Simulation summary

According to DFT-PBEsol, Zn4CaSi3 (space group P4/mmm, #123) has an electronic DOS in a window of about ±0.4 eV centered on the Fermi energy of 0.213 states/eV per atom, a G_Hill of 29.05 GPa, a Young's modulus E in the Hill approximation of 77.74 GPa, an elastic tensor component C11 of 105.0 GPa, an elastic tensor component C12 of 61.10 GPa and an elastic tensor component C13 of 68.10 GPa.

According to DFT (r2SCAN), Pt_Au (next to 8 Au and 4 Cu) in CuAu4 (space group I4/mmm, #139) (1 in every 20 substituted) (remark: doubtful: the k-mesh, or the interpolation on it, may be too coarse) has an electronic DOS in a window of about ±0.4 eV centered on the Fermi energy of 0.255 states/eV per atom.

According to DFT-PBEsol, Au4Y3LaGe4 (space group C2/m, #12) has an electronic DOS in a window of about ±0.4 eV centered on the Fermi energy of 0.430 states/eV per atom.

According to hybrid DFT (HSE06), V_C^{0} (site 3 of 5) in Si8C7Ge (space group Pmm2, #25) (32 atoms per supercell) has an electronic DOS in a window of about ±0.4 eV centered on the Fermi energy of 0.074 states/eV per atom.

According to DFT-PBEsol, Ga_Si in iron monosilicide (FeSi) (space group Pm-3m, #221) (1 in every 16 substituted) has an electronic DOS in a window of about ±0.4 eV centered on the Fermi energy of 0.275 states/eV per atom.

According to DFT (r2SCAN), Ga_Si (next to 2 Si and 6 Zr) in zirconium disilicide (ZrSi2) (space group C2/c, #15) (1 in every 20 substituted) has an electronic DOS in a window of about ±0.4 eV centered on the Fermi energy of 0.210 states/eV per atom.

According to DFT-PBEsol, a neutral N vacancy in Ti2NAs (space group P63/mmc) (32-atom cell) has an electronic DOS in a window of about ±0.4 eV centered on the Fermi energy of 0.508 states/eV per atom.

According to DFT (LDA), Al2Sc6CN (space group Fm-3m, #225) has an electronic DOS in a window of about ±0.4 eV centered on the Fermi energy of 0.370 states/eV per atom.

According to rVV10, Ti_Nb (site 3 of 3) in niobium(IV) selenide (NbSe2) (space group P-6m2, #187) (1 in every 12 substituted) (remark: doubtful) has an electronic DOS in a window of about ±0.4 eV centered on the Fermi energy of 0.668 states/eV per atom and a maximum spin magnetic moment on a single atom of 0.475 Bohr magnetons.

At the DFT-PBEsol level, Hg2PoTe (space group P4/mmm, #123) shows an electronic DOS in a window of about ±0.4 eV centered on the Fermi energy of 0.540 states/eV per atom.

At the DFT-PBEsol level, potassium hexafluoroplatinate(V) (KPtF6) (space group R-3m, #166) shows an electronic DOS in a window of about ±0.4 eV centered on the Fermi energy of 0.918 states/eV per atom.

At the hybrid DFT (HSE06) level, V_Mg^{0} (site 4 of 5) in HfMg14Ca (space group P4/mmm, #123) (32 atoms per supercell) shows an electronic DOS in a window of about ±0.4 eV centered on the Fermi energy of 0.492 states/eV per atom.

According to HSE12, Pd7Te (space group Fm-3m, #225) has an electronic DOS in a window of about ±0.4 eV centered on the Fermi energy of 0.772 states/eV per atom.

At the PBEsol+D3(BJ) level, GaInCuTe4 (space group P222, #16) shows an electronic DOS in a window of about ±0.4 eV centered on the Fermi energy of 0.537 states/eV per atom.

According to HLE17, PdBaP (space group P-6m2, #187) (remark: doubtful) has an electronic DOS in a window of about ±0.4 eV centered on the Fermi energy of 0.613 states/eV per atom.

According to DFT (r2SCAN), Ba4InO (space group I41/a) has an electronic DOS in a window of about ±0.4 eV centered on the Fermi energy of 0.912 states/eV per atom.

At the TM level, H_i^{0} in Cu7Rh (space group Fm-3m, #225) (32 atoms per supercell) shows an electronic DOS in a window of about ±0.4 eV centered on the Fermi energy of 0.435 states/eV per atom.

According to DFT (r2SCAN), MnNiFe6Co6 (space group Amm2) has an electronic DOS in a window of about ±0.4 eV centered on the Fermi energy of 0.554 states/eV per atom, a spin polarization near the Fermi level of -51.75 %, a maximum spin magnetic moment on a single atom of 3.575 Bohr magnetons and a MnFe3Co3–NiFe3Co3 mixing energy (Fmm2 endmembers as reference) of -39.67 meV per atom.

According to DFT (r2SCAN), Ca2Ni3GaGe4 (space group P-4m2) has an electronic DOS in a window of about ±0.4 eV centered on the Fermi energy of 0.428 states/eV per atom.

At the vdW-DF-cx level, Mo3Al8 (space group C2/m) shows an electronic DOS in a window of about ±0.4 eV centered on the Fermi energy of 0.202 states/eV per atom.

At the DFT-PBEsol level, Pb_Zr in AlB2-type zirconium boride (1 in every 8 substituted) shows an electronic DOS in a window of about ±0.4 eV centered on the Fermi energy of 0.153 states/eV per atom.

According to HISS, Sn_Ga in GaPd (space group P2_13, #198) (1 in every 16 substituted) has an electronic DOS in a window of about ±0.4 eV centered on the Fermi energy of 0.195 states/eV per atom.

According to OFR2, Sn substituting for Al (8-fold site) in Y3ScAl4 (space group P4/mmm) (1 in 16) has an electronic DOS in a window of about ±0.4 eV centered on the Fermi energy of 0.554 states/eV per atom.

According to hybrid DFT (HSE06), Mg_Ti in Al2Ta5TiC4 (space group P3m1, #156) (1 in every 4 substituted) has an electronic DOS in a window of about ±0.4 eV centered on the Fermi energy of 0.215 states/eV per atom.